We ran r2SCAN on Si-site Cu at the Σ11 symmetric tilt grain boundary with (113) boundary plane and [1-10] tilt axis in fluorite NiSi2 (on a Si site at a distance of 0.8 Å from the grain boundary plane, 1 solute atom per 0.72 nm² of boundary) (remark: not checked against measurements; the solute relaxes over 1 Å off that site) and found that its segregation energy E_seg (zero: solute substituting in bulk NiSi2, negative: bound) is 0.32 eV.